First-principles data

- Ca and Ta co-doped wurtzite AlN (33.3% and 16.7% of cation sites, respectively), single-domain, fully relaxed Al24Ca16Ta8N48 supercell, one special quasi-random structure: r2SCAN+rVV10 (remark: not checked against measurements; functionals disagree widely) piezoelectric constant e33 2.10 C/m²
- Ba3Hg10In (space group No. 71), r2SCAN-relaxed structure, a < b < c: r2SCAN + Boltzmann transport with a constant mean free path (remark: this method missed its lab check; a component's sign depends on the scattering that is assumed; the bands' parts of the mean Hall coefficient nearly cancel, so unequal scattering could change even its sign) ordinary weak-field Hall coefficient at 295 K (negative if electron-like) (field along a) 1.41 ×10⁻¹⁰ m³/C, ordinary weak-field Hall coefficient at 295 K (negative if electron-like) (field along b) 0.120 ×10⁻¹⁰ m³/C, ordinary weak-field Hall coefficient at 295 K (negative if electron-like) (field along c) -3.23 ×10⁻¹⁰ m³/C, ordinary weak-field Hall coefficient at 295 K (negative if electron-like) (averaged over directions) -0.567 ×10⁻¹⁰ m³/C
- cubic SrTiO3 (space group Pm-3m), Pb on Sr's site, with the pure elements as reservoirs: rev-vdW-DF2 with HSE06 band edges (remark: not checked against measurements) formation energy with Fermi level in mid gap 4.50 eV, most stable charge with Fermi level in mid gap 0.00 e
- α-silicon nitride, Ir replacing Si, Wyckoff position 6c, coordinated by 4 N at an average distance of 1.74 Å: HSE06 hybrid DFT zero phonon line (hole capture at charge -1) 3.20 eV, relaxation energy (hole capture at charge -1) 0.81 eV, mean phonon energy (hole capture at charge -1) 86 meV, lower bound on the Huang Rhys factor (hole capture at charge -1) 9.4, classical barrier to nonradiative capture (hole capture at charge -1) 1.79 eV, emission peak if radiative (hole capture at charge -1) 2.40 eV
- the gas-phase dissociation Si(OH)4⁺ → Si(OH)3⁺ + OH: ωB97M-V//ωB97X-D3(BJ) (remark: not checked against measurements) dissociation energy at 0 K 1.56 eV
- W_3 cluster on the clean GaN(10-10) surface, energetically preferred 3D or upright adsorption geometry: r2SCAN+rVV10 shortest W-W distance within the cluster 2.30 Å, shortest distance to a surface N atom 2.10 Å, net Bader charge on the cluster 0.98 e, net Hirshfeld spin moment on the cluster 0.0 μB, adhesion energy against the free cluster frozen in this shape (positive if bound) 6.75 eV
- amorphous ternary oxide containing indium and gallium in a mole ratio of 1 to 1, O atom (bonded to 2 In and 1 Ga; 2.93 Å from the defect) at interstitial H (charge -1; as a hydroxyl; nearest metals Ga at 2.3 Å, In at 2.5 Å, In at 2.7 Å, In at 2.7 Å and In at 2.9 Å): r2SCAN meta-GGA (remark: such values missed their lab check; a learned potential made the glass; metals trap two of the electrons, and in HSE06 such forms are almost never as stable as charge +1) quadrupole coupling C_Q of ¹⁷O 5.74 MHz, field-gradient asymmetry η 0.27
- elementary step CH3OH* + I* → CH3O* + HI* on Mo(110): RPBE//rev-vdW-DF2 activation barrier from the separately adsorbed reactants 1.52 eV
- V_O with added F near the a-HfO2/a-In2O3 interface, within non-crystalline In2O3, 1.3 Å from interface no. 1: HSE06 hybrid DFT (remark: one site in one model; a nearby site is lower; a lower state of another sort isn't counted; a lower structure may be missing; not checked against measurements) binding energy (positive if bound) relative to interstitial F 5.8 Å into the amorphous In2O3 (Fermi level at the VBM of amorphous In2O3) -1.56 eV, binding energy (positive if bound) relative to interstitial F 5.8 Å into the amorphous In2O3 (Fermi level at mid-gap of amorphous In2O3) 0.48 eV, binding energy (positive if bound) relative to interstitial F 5.8 Å into the amorphous In2O3 (Fermi level at the CBM of amorphous In2O3) 1.09 eV
- fcc Ir(111) surface with one C adatom per surface cell, in-plane cell area 102 Å²: r2SCAN + Boltzmann transport (remark: this method missed its lab check) diffuseness 1 - p of electron scattering (share of drift momentum lost, 0 if specular) 0.697, added resistivity times thickness per surface of a thick film 4.09 μΩ cm nm, diffuse-scattering cross-section per defect 19.6 Å², rise in resistivity times thickness over the clean surface's, scaled to one defect per nm² 1.15 μΩ cm nm
- amorphous InGaZnO4 (cooled at 3 K/ps), H atom (neighbours Ga at 1.71 Å (which has 4 O), Zn at 1.82 Å (4 O), Zn at 1.89 Å (4 O); nearest O at 2.52 and 2.56 Å) at an O vacancy holding one H (charge +1; as H on metal; the missing O was bonded to 1 In, 1 Ga and 2 Zn; nearest metals Zn at 1.7 Å, Zn at 1.8 Å, Ga at 2.1 Å, In at 3.0 Å and Zn at 3.2 Å): LAK on r2SCAN geometries (remark: such values missed their lab check, which had only other elements; a learned potential made the glass; includes a lasting rearrangement of the glass) quadrupole coupling C_Q of ²H 0.057 MHz, field-gradient asymmetry η 0.65
- SiI4 adsorbed on α-cristobalite SiO2(101) with 2.4 OSiMe3 and 2.4 OH per nm², coverage 0.61 per nm², intact: r2SCAN+rVV10 (remark: distant slab atoms move, so it may depend on the cell's size; one of several forms of this termination) shortest nonbonded distance from adsorbate I to surface H 3.00 Å, largest change in I-Si bond length on adsorption 0.008 Å
- SiHBr3(ads) → SiHBr2(ads) + Br(ads) on hexagonal MoSi2(10-11) (Si termination): RPBE//rev-vdW-DF2 (remark: not checked against measurements; the surface itself rearranges) reaction energy (each species adsorbed separately) -0.45 eV
- wurtzite AlN with La on 25% of the cation sites, with the dopants confined to every second basal plane, stress-free, Al36La12N48 cell: r2SCAN+rVV10 mean Bader charge of Al 2.47 e, mean Bader charge of La 1.76 e, mean Bader charge of N -2.29 e
- reaction cyclo[CH2CH2CHCHCH]* → CpH* + H* on Mo/N-terminated β-Mo2N(001): r2SCAN+rVV10//rev-vdW-DF2 (remark: not checked against measurements) reaction energy (each species adsorbed separately) -0.32 eV
- amorphous ternary oxide containing indium and gallium in a mole ratio of 1 to 2, O atom (bonded to 2 In and 2 Ga at 1.92 to 2.32 Å), quenched structure 2, no defects: LAK on r2SCAN geometries (remark: such values missed their lab check; a learned potential made the glass) quadrupole coupling C_Q of ¹⁷O 3.12 MHz
- Ru(0001) (clean surface), (cyclopentadienyl)tris(dimethylamido)hafnium adsorbed on a full inhibitor layer of hexanethiol (bound by HexSH → C6H13S* + ½ H2; 5.7 per nm²), less one molecule per cell,, cell footprint 1.57 nm²: r2SCAN+rVV10 (remark: not checked against measurements) molecular adsorption energy (negative if bound) -0.72 eV
- elementary step SiFI* → SiI* + F* over the silicon-terminated (021) facet of C49-phase TiSi2 (axis convention a < c < b): harmonic transition-state theory on RPBE//rev-vdW-DF2 log10 of the forward rate constant in s⁻¹ (200 °C) 4.7, log10 of the forward rate constant in s⁻¹ (300 °C) 6.1, log10 of the forward rate constant in s⁻¹ (400 °C) 7.1, log10 of the backward rate constant in s⁻¹ (300 °C, per site at unit coverages) 4.6
- bare W(110) slab, surface W atom (bonded to 10 W, and to Cl of the adsorbate; level with the adsorbate-free surface's top heavy atom; one of 2 alike) beside the adsorbed product of the step HfCl4 → HfCl3* + Cl*, areal coverage of 0.88 per square nanometer: r2SCAN+rVV10 (remark: the product may have lower forms) shortest bond length W-W 2.69 Å, longest bond length W-W 3.17 Å, bond length W-Cl (to the adsorbate) 2.57 Å
- amorphous In-Ga-Zn-O (In:Ga:Zn = 1:1:2), Ga atom (bonded to 4 O at 1.80 to 1.92 Å) (the lower in coupling of 2 such), quenched structure 2, no defects: r2SCAN with semicore states (remark: such values missed their lab check; a learned potential made the glass) quadrupole coupling C_Q of ⁷¹Ga 24.7 MHz
- second transition state in the aqueous cleavage of the Zr-N bond of Zr(OH)3-NH2 (a cluster model of the oxidised surface of a nitride of Zr) by HCl, 3 further explicit waters, etchant at 1 mol/L, its parts already together, a path on which the metal first binds the new group; at this point: Zr-N breaks: B3LYP-D4/C-PCM Zr-N distance (bond to the leaving group) 3.206 Å, magnitude of the imaginary frequency 86 cm-1
- chlorinated monoclinic HfO2(-111), with 9.2 Cl per nm², reaction HfH3* + Cl* → Hf vacancy + HfH3Cl(g) at a top Hf atom (originally bonded to 4 O and 3 Cl), 1.31 nm² cell: rev-vdW-DF2//r2SCAN+rVV10 (remark: not checked against measurements; includes the strain of a crowded layer; may include a rearrangement of the surface) desorption energy of the etch product 5.14 eV
- aluminum nitride (AlN), N-Hf pair (N_i–Hf_Al), charge -2, Cs symmetry, local vibrational mode: the highest of 3: r2SCAN meta-GGA harmonic wavenumber 1085 cm-1, harmonic wavenumber (72-site cell, one k-point) 1074 cm-1, harmonic wavenumber (¹⁵N in place of ¹⁴N at the defect's N) 1081 cm-1, harmonic wavenumber (¹⁵N in place of ¹⁴N at an N 2.28 Å from the defect's N) 1058 cm-1
- Cl_i defect in amorphous In-Ga-Zn oxide, cation ratio In:Ga:Zn = 1:1:4, at a site where it rests at charge -1 as a chloride ion, with Cl bonded to Zn at 2.42 Å, In at 2.60 Å, Zn at 2.71 Å, Fermi level at the conduction band minimum, against ½Cl2: DD-PBE0 (remark: a learned potential made the glass; not checked against measurements; one site in one model) formation energy (charge -1) -1.80 eV
- the gas-phase ion-pair formation e⁻ + InBr3(py) → InBr3⁻ + pyridine⁺ + e⁻, py: pyridine: B2GP-PLYP-D3(BJ)//ωB97X-D3(BJ) (remark: not checked against measurements) thermochemical threshold energy at 0 K 8.13 eV
- alpha-alumina (space group No. 167), Fe replacing Al, charge -1, spin 2, about C1 symmetry, nucleus: O with 3 Al at 1.82 to 1.94 Å and 1 Fe at 1.95 Å, 1.95 Å from the atom with the most spin: HSE06 hybrid DFT isotropic ¹⁷O hyperfine coupling a -9.32 MHz, axial ¹⁷O hyperfine coupling b (A∥ = a + 2b) -1.71 MHz, quadrupole coupling eQVzz/h of ¹⁷O 2.08 MHz, field-gradient asymmetry η 0.74, net spin on the atom (in its Voronoi cell) 0.075 electrons, net s spin on the atom (in its PAW sphere) 0.004 electrons
- 2,2,6,6-tetramethyl-3,5-heptanedione (enol) adsorbed on hydroxylated monoclinic ZrO2(-111), with 4.5 bridging OH per nm², coverage 0.56 per nm², intact: r2SCAN+rVV10 (remark: not checked against measurements; at best metastable, as a reacted form is lower in r2SCAN+rVV10) adsorption energy (negative if bound) -1.38 eV
- vitreous Sc2O3, reaction Sc-O + H2O → Sc-OH + H-O of one molecule with one Sc-O bond, breaking one 2.02 Å bond, chosen for its low saddle-point energy, between an attacked Sc with 6 O ligands and a leaving O linking 3 Sc at 98° and 123° to the bond: r2SCAN+rVV10 (remark: a learned potential made the glass; other bonds change too; the attacked bond doesn't fully break) zero-point correction to the transition-state energy (relative to the free gas and the empty glass) 0.02 eV, zero-point correction to the reaction energy (from the free gas and the empty glass) 0.14 eV
- GB diffusion of O in fcc Rh, Σ9 (114)[1-10] symmetric tilt boundary: DFT (PBEsol) (remark: the same calculation in r2SCAN missed its lab check) segregation energy from its most stable site in bulk Rh (negative if bound) -1.30 eV
- removal of one iodine atom from an isolated GaOI molecule to leave GaO: ωB97M-V//ωB97X-D3(BJ) (remark: not checked against measurements) bond dissociation energy at 0 K 2.37 eV
- amorphous In-Ga-Zn-O (In:Ga:Zn = 1:3:2), Ga atom (neighbours O at 1.83, 1.86, 1.98 and 2.01 Å; nearest metal Ga at 2.77 Å; 1.79 Å from the defect) at an O vacancy (charge +1; the missing O was bonded to 1 In and 2 Ga; nearest metals Ga at 1.8 Å, Ga at 1.8 Å, In at 2.5 Å, Ga at 3.0 Å and Zn at 3.2 Å): r2SCAN meta-GGA (remark: a learned potential made the glass; this form is never the stable one in HSE06) net s spin on the atom (in its PAW sphere) 0.035 electrons, net p spin on the atom (in its PAW sphere) 0.064 electrons, net d spin on the atom (in its PAW sphere) 0.019 electrons
- amorphous Ga-Zn oxide (Ga:Zn = 1:2), Zn atom (neighbours O at 1.92, 1.94, 1.97 and 2.17 Å; nearest metal Ga at 2.91 Å; 2.41 Å from the defect) at interstitial H (charge +1; as a hydroxyl; nearest metals Zn at 2.3 Å, Zn at 2.4 Å, Ga at 2.5 Å, Zn at 2.5 Å and Zn at 2.6 Å): HSE06 ΔSCF on r2SCAN geometries (remark: not checked against measurements; a learned potential made the glass; without the cell's charged background, about 0.2 eV higher per unit of positive charge) core-level Zn 2p binding-energy shift (relative to its element's mean in the defect-free film) 0.69 eV